crystal  space group  system  method  remark  result
willemite-II Si3N4  I-43d  +2% biaxial strain in the (001) plane  vdW-DF-C09  -  energy difference ΔE with respect to the unstrained lattice 8.220 meV per atom; mean biaxial stress (tension positive) 6.858 GPa
Mg$_{14}$AlSb  P-6m2, #187  under biaxial strain of -3.6% in the (10-10) plane  GGA-PBE  doubtful  energy difference ΔE with respect to the unstrained lattice 13.98 meV per atom
Na$_2$CaOF$_2$  P4/mmm, #123  +1% equibiaxial strain in (001), other strain components zero  PET-OMat-S+D3(BJ) (machine-learned potential)  -  energy difference ΔE with respect to the unstrained lattice 1.106 meV per atom; mean biaxial stress (tension positive) 1.057 GPa
β-Zn2V2O7  C2/m  +3% biaxial strain in the (010) plane, other dimensions held  SevenNet-l3i5 (machine-learned potential)  -  energy difference ΔE with respect to the unstrained lattice 16.03 meV per atom; mean biaxial stress (tension positive) 6.223 GPa
ZrTi$_5$N$_6$  C2/m, #12  +2.4% axial strain in the [010] direction  GFN1-xTB (tight binding)  -  energy difference ΔE with respect to the unstrained lattice 5.523 meV per atom; σ (uniaxial, tension positive) 6.475 GPa
ordered Bi$_2$Se$_{1.5}$Te$_{1.5}$  Pm, #6  under biaxial strain of +1% in the (001) plane  GFN1-xTB (tight binding)  -  energy difference ΔE with respect to the unstrained lattice 1.465 meV per atom; mean biaxial stress (tension positive) 0.859 GPa
ordered Mg$_{0.5}$Zn$_{0.5}$O  R3m, #160  under biaxial strain of -1.2% in the (0001) plane  GGA-PBEsol  -  energy difference ΔE with respect to the unstrained lattice 2.927 meV per atom; mean biaxial stress (tension positive) -3.132 GPa
TiSnS$_4$  Imma, #74  -0.5% axial strain in the [010] direction  DFT-LDA  -  energy difference ΔE with respect to the unstrained lattice 0.096 meV per atom; σ (uniaxial, tension positive) -0.319 GPa
demicheleite-(Br) (BiSBr)  Pnma, #62  under biaxial strain of +1.5% in the (100) plane  PBE+D3(BJ)  -  energy difference ΔE with respect to the unstrained lattice 1.913 meV per atom; mean biaxial stress (tension positive) 0.764 GPa
WSeTe  -  two-dimensional structure, under an in-plane biaxial strain of +1.2%  GGA-PBEsol  -  energy difference ΔE with respect to the unstrained lattice 3.501 meV per atom; average in-plane stress σ$_{2D}$ (+ tensile, − compressive) 1.441 N/m
wurtzite MgO  -  +1.6% axial strain in the [0001] direction  GGA-PBEsol  -  energy difference ΔE with respect to the unstrained lattice 0.488 meV per atom; σ (uniaxial, tension positive) 0.944 GPa
Mg3CdZn2O6  Cm  +2.4% biaxial strain in the (001) plane, other dimensions held  PBEsol+D3  -  energy difference ΔE with respect to the unstrained lattice 12.05 meV per atom; mean biaxial stress (tension positive) 6.136 GPa
ordered Ge$_{0.25}$Si$_{0.75}$  P3m1, #156  under biaxial strain of -2.4% in the (0001) plane  PET-OMat-S (machine-learned potential)  -  energy difference ΔE with respect to the unstrained lattice 15.85 meV per atom; mean biaxial stress (tension positive) -5.176 GPa
B$_{4}$Fe$_{2}$NiPt  No. 6  -1% biaxial strain in the (001) plane  SevenNet-l3i5 (machine-learned potential)  -  energy difference ΔE with respect to the unstrained lattice 2.182 meV per atom; mean biaxial stress (tension positive) -3.909 GPa
BaPbZr2O6  Pmm2  +3% biaxial strain in the (001) plane  GGA-PBE  -  energy difference ΔE with respect to the unstrained lattice 19.77 meV per atom; mean biaxial stress (tension positive) 7.019 GPa
Sc3AlGaN5  Imm2  +2.25% biaxial strain in the (010) plane  r²SCAN  -  energy difference ΔE with respect to the unstrained lattice 13.80 meV per atom; mean biaxial stress (tension positive) 8.949 GPa